Simulation summary

Calculations on slip by 1/3[1-100] on (0001) in InN [P63mc] (in the glide set, with 2×10²⁰ free electrons per cm³) with DFT (r2SCAN) (remark: not checked against measurements) yield a γ_usf with in-plane atomic positions held fixed and relaxation along the plane normal of 1452 mJ/m², a fraction of the full slip at which the generalized stacking fault energy peaks, relaxed only along the normal of 0.5, a τ_max (relaxed only along the normal) of 22.69 GPa and a generalized stacking fault energy (GSFE) at the end of the slip path, relaxed only normal to the fault plane of 82.1 mJ/m².
With DFT (r2SCAN), we obtain for 1/2[1-10](111) slip in gallium arsenide (GaAs) [F-43m] (shuffle plane, n-type with a carrier density of 10×10²⁰ cm⁻³) (remark: not checked against measurements) a γ_usf with in-plane atomic positions held fixed and relaxation along the plane normal of 1009 mJ/m², a fraction of the full slip at which the generalized stacking fault energy peaks, relaxed only along the normal of 0.5 and a τ_max (relaxed only along the normal) of 7.96 GPa.
With DFT (r2SCAN), we obtain for shear displacement by [010] across the (001) plane in titanium disilicide (TiSi2) [Fddd] (interplanar spacing at the slip plane 2.13 Å, lattice parameters b < a < c) (remark: not checked against measurements) a γ_usf with in-plane atomic positions held fixed and relaxation along the plane normal of 2074 mJ/m², a fraction of the full slip at which the generalized stacking fault energy peaks, relaxed only along the normal of 0.31 and a τ_max (relaxed only along the normal) of 22.95 GPa.
Calculations on slip by 1/2[1-11] on (110) in CoAl [Pm-3m] (under 3% compressive strain along the plane's normal, counting the work against that constant stress) with RPBE on r²SCAN geometries (remark: not checked against measurements) yield a γ_usf with in-plane atomic positions held fixed and relaxation along the plane normal of 1564 mJ/m² and a generalized stacking fault energy (GSFE) at the end of the slip path, relaxed only normal to the fault plane of 1468 mJ/m².
With LDA on r²SCAN geometries, we obtain for slip by [100] on (011) in WSi2 [I4/mmm] (between atomic planes 0.97 Å apart, under 2% tensile biaxial strain in the plane) (remark: not checked against measurements) a γ_usf with in-plane atomic positions held fixed and relaxation along the plane normal of 1986 mJ/m².
Calculations on 1/6[11-2](111) slip in indium antimonide (InSb) [F-43m] (glide set, εzz = −3% with z normal to the slip plane, energies as enthalpies at the resulting constant σzz) with DFT (r2SCAN) (remark: not checked against measurements) yield a γ_usf with in-plane atomic positions held fixed and relaxation along the plane normal of 1005 mJ/m², a fraction of the full slip at which the generalized stacking fault energy peaks, relaxed only along the normal of 0.5, a τ_max (relaxed only along the normal) of 12.34 GPa and a generalized stacking fault energy (GSFE) at the end of the slip path, relaxed only normal to the fault plane of 42.9 mJ/m².
Calculations on 1/6[-1-12](111) slip in niobium carbide (NbC) [Fm-3m] with LDA on r²SCAN geometries (remark: not checked against measurements) yield a γ_usf with in-plane atomic positions held fixed and relaxation along the plane normal of 1757 mJ/m² and a generalized stacking fault energy (GSFE) at the end of the slip path, relaxed only normal to the fault plane of 823 mJ/m².
With DFT (r2SCAN), we obtain for 1/2[1-10](111) slip in zinc telluride (ZnTe) [F-43m] (shuffle set, εxx = εyy = −2% with x and y in the slip plane) (remark: not checked against measurements) an unstable stacking fault energy γ_usf with in-plane relaxation also allowed of 664 mJ/m² and a u_max/u_slip on the γ-line, relaxed both normal to the plane and sideways of 0.5.
Calculations on 1/2[1-10](111) slip in gallium antimonide (GaSb) [F-43m] (shuffle plane, 3% compression along the slip-plane normal, work done against that constant stress included) with DFT (r2SCAN) (remark: not checked against measurements) yield a γ_usf with in-plane atomic positions held fixed and relaxation along the plane normal of 1080 mJ/m², a fraction of the full slip at which the generalized stacking fault energy peaks, relaxed only along the normal of 0.5 and a τ_max (relaxed only along the normal) of 8.68 GPa.
With HSE06 on r²SCAN geometries, we obtain for 1/2[110](001) slip in indium arsenide (InAs) [F-43m] (d = 1.53 Å between the atomic planes on either side of the cut) (remark: not checked against measurements; the cell has little or no gap) a γ_usf with in-plane atomic positions held fixed and relaxation along the plane normal of 1682 mJ/m².
Calculations on slip by 1/3[2-1-10] on (0001) in SiC [P63mc] (4H polytype, in the shuffle set, with 10×10²⁰ free holes per cm³) with LDA on r²SCAN geometries (remark: not checked against measurements) yield an unstable stacking fault energy γ_usf with in-plane relaxation also allowed of 3667 mJ/m².
With PBEsol on r²SCAN geometries, we obtain for slip by 1/2[1-10] on (111) in ZnSe [F-43m] (in the shuffle set, with 2×10²⁰ free holes per cm³) (remark: not checked against measurements) a γ_usf with in-plane atomic positions held fixed and relaxation along the plane normal of 803 mJ/m².
Calculations on 1/3[-1-123](11-22) slip in gallium nitride (GaN) [P6_3mc] (d = 1.02 Å between the atomic planes on either side of the cut) with LDA on r²SCAN geometries (remark: not checked against measurements) yield a γ_usf with in-plane atomic positions held fixed and relaxation along the plane normal of 3410 mJ/m².
Calculations on slip by 1/2[1-10] on (111) in BN [F-43m] (in the shuffle set, with 2×10²⁰ free holes per cm³) with DFT (r2SCAN) (remark: not checked against measurements) yield a γ_usf with in-plane atomic positions held fixed and relaxation along the plane normal of 7461 mJ/m², a fraction of the full slip at which the generalized stacking fault energy peaks, relaxed only along the normal of 0.5 and a τ_max (relaxed only along the normal) of 95.29 GPa.
Calculations on 1/3[1-100](0001) slip in cadmium sulfide (CdS) [P6_3mc] (glide set) with LDA on r²SCAN geometries (remark: not checked against measurements) yield a γ_usf with in-plane atomic positions held fixed and relaxation along the plane normal of 708 mJ/m² and a generalized stacking fault energy (GSFE) at the end of the slip path, relaxed only normal to the fault plane of 9.6 mJ/m².
With DFT (r2SCAN), we obtain for 1/3[-12-10](10-10) slip in zinc oxide (ZnO) [P6_3mc] (cut between planes with d = 1.87 Å, electron carrier density 2×10²⁰ cm⁻³) (remark: not checked against measurements) a γ_usf with in-plane atomic positions held fixed and relaxation along the plane normal of 1143 mJ/m², a fraction of the full slip at which the generalized stacking fault energy peaks, relaxed only along the normal of 0.5 and a τ_max (relaxed only along the normal) of 11.97 GPa.
Calculations on 1/6[11-2](111) slip in zinc sulfide (ZnS) [F-43m] (glide set, 2% biaxial tensile strain in the slip plane) with HSE06 on r²SCAN geometries (remark: not checked against measurements) yield a γ_usf with in-plane atomic positions held fixed and relaxation along the plane normal of 688 mJ/m² and a generalized stacking fault energy (GSFE) at the end of the slip path, relaxed only normal to the fault plane of 6.6 mJ/m².
Calculations on slip by 1/6[11-2] on (111) in AlAs [F-43m] (in the glide set, with 10×10²⁰ free holes per cm³) with HSE06 on r²SCAN geometries (remark: not checked against measurements) yield a γ_usf with in-plane atomic positions held fixed and relaxation along the plane normal of 987 mJ/m² and a generalized stacking fault energy (GSFE) at the end of the slip path, relaxed only normal to the fault plane of 18.4 mJ/m².
Calculations on 1/2[1-10](110) slip in aluminum antimonide (AlSb) [F-43m] with PBEsol on r²SCAN geometries (remark: not checked against measurements) yield a γ_usf with in-plane atomic positions held fixed and relaxation along the plane normal of 1059 mJ/m².
With LDA on r²SCAN geometries, we obtain for 1/3[-1-123](11-22) slip in osmium (Os) [P6_3/mmc] (remark: not checked against measurements) an unstable stacking fault energy γ_usf with in-plane relaxation also allowed of 3069 mJ/m².
Calculations on 1/3[-12-10](10-10) slip in beryllium oxide (BeO) [P6_3mc] (interlayer gap 1.54 Å at the cut, equibiaxial tensile strain of 2% within the slip plane) with HSE06 on r²SCAN geometries (remark: not checked against measurements) yield an unstable stacking fault energy γ_usf with in-plane relaxation also allowed of 2384 mJ/m².
With RPBE on r²SCAN geometries, we obtain for 1/6[11-2](111) slip in Ir3Ta [Pm-3m] (d = 2.25 Å between the atomic planes on either side of the cut) (remark: not checked against measurements) a γ_usf with in-plane atomic positions held fixed and relaxation along the plane normal of 889 mJ/m² and a generalized stacking fault energy (GSFE) at the end of the slip path, relaxed only normal to the fault plane of 847 mJ/m².
Calculations on slip by 1/2[1-10] on (111) in AlP [F-43m] (in the shuffle set) with PBEsol on r²SCAN geometries (remark: not checked against measurements) yield a γ_usf with in-plane atomic positions held fixed and relaxation along the plane normal of 1163 mJ/m².
With LDA on r²SCAN geometries, we obtain for slip by 1/2[1-10] on (111) in Ge [Fd-3m] (in the shuffle set, under 3% tensile strain along the plane's normal, counting the work against that constant stress) (remark: not checked against measurements) a γ_usf with in-plane atomic positions held fixed and relaxation along the plane normal of 1171 mJ/m².
Calculations on 1/2[1-10](111) slip in carbon (C) [Fd-3m] (glide set) with PBEsol on r²SCAN geometries (remark: not checked against measurements) yield an unstable stacking fault energy γ_usf with in-plane relaxation also allowed of 5605 mJ/m².
Calculations on slip by [100] on (010) in TaAl3 [I4/mmm] (between atomic planes 1.92 Å apart) with LDA on r²SCAN geometries (remark: not checked against measurements) yield a γ_usf with in-plane atomic positions held fixed and relaxation along the plane normal of 2256 mJ/m².
Calculations on 1/6[11-2](111) slip in gallium phosphide (GaP) [F-43m] (slip between the narrowly spaced planes (glide set), 10×10²⁰ valence-band holes per cubic centimetre) with PBEsol on r²SCAN geometries (remark: not checked against measurements) yield a γ_usf with in-plane atomic positions held fixed and relaxation along the plane normal of 1159 mJ/m² and a generalized stacking fault energy (GSFE) at the end of the slip path, relaxed only normal to the fault plane of 35.8 mJ/m².
Calculations on 1/2[1-10](111) slip in cobalt disilicide (CoSi2) [Fm-3m] (interlayer gap 1.54 Å at the cut, pre-compressed by 3% along the slip-plane normal, stress held constant and its work counted) with DFT (r2SCAN) (remark: not checked against measurements) yield a γ_usf with in-plane atomic positions held fixed and relaxation along the plane normal of 1875 mJ/m², a fraction of the full slip at which the generalized stacking fault energy peaks, relaxed only along the normal of 0.5 and a τ_max (relaxed only along the normal) of 19.73 GPa.
Calculations on 1/2[110](001) slip in Pt3Ti [Pm-3m] (d = 1.96 Å between the atomic planes on either side of the cut) with LDA on r²SCAN geometries (remark: not checked against measurements) yield a γ_usf with in-plane atomic positions held fixed and relaxation along the plane normal of 1024 mJ/m² and a generalized stacking fault energy (GSFE) at the end of the slip path, relaxed only normal to the fault plane of -18.4 mJ/m².
Calculations on 1/6[11-2](111) slip in indium phosphide (InP) [F-43m] (glide-set plane, stretched 3% along the slip-plane normal, with the work term of that constant normal stress included in the energy) with PBEsol on r²SCAN geometries (remark: not checked against measurements) yield a γ_usf with in-plane atomic positions held fixed and relaxation along the plane normal of 1003 mJ/m² and a generalized stacking fault energy (GSFE) at the end of the slip path, relaxed only normal to the fault plane of 20.7 mJ/m².
With PBEsol on r²SCAN geometries, we obtain for slip by [001] on (110) in CuAl2 [I4/mcm] (between atomic planes 1.35 Å apart) (remark: not checked against measurements) a γ_usf with in-plane atomic positions held fixed and relaxation along the plane normal of 755 mJ/m².
Calculations on slip by 1/3[2-1-10] on (0001) in Hf [P63/mmc] with RPBE on r²SCAN geometries (remark: not checked against measurements; the true top may lie between two points) yield an unstable stacking fault energy γ_usf with in-plane relaxation also allowed of 431 mJ/m².